Simulation summary

Formula	System	Theory	Remark	Free-surface segregation energy (substitutional, bulk NiAl reference, solute on the NiAl fracture face, negative = binding) [eV]
substitutional Mn on the Al sublattice at the NiAl(110)/N-terminated wurtzite AlN(000-1) coincidence interface	area per solute 0.93 nm², supercell with 8:11 surface cells, rotation angle 12.4°, in-plane strains in AlN of 3.7% and -2.7%	r²SCAN	not checked against measurements; an idealized interface, with no sites tried inside the AlN; the conductor would break within itself first	-0.28